Q: What does PBE0-D3(BJ) give for the gas-phase reaction In(MeCp) → In + MeCp?
A: The min. d(In-C) to the dissociating ligand, reactant structure is 2.600 Å, the upper end of the range of In–C distances to the leaving ligand in the optimized reactant structure is 2.630 Å, the summed Wiberg-Mayer bond order to the departing ligand is 1.15, the Q_Bader(L), L = leaving ligand, reactant geometry is -0.53 e and the electronic dissociation energy with fragments kept at their geometries in the reactant is 334 kJ/mol.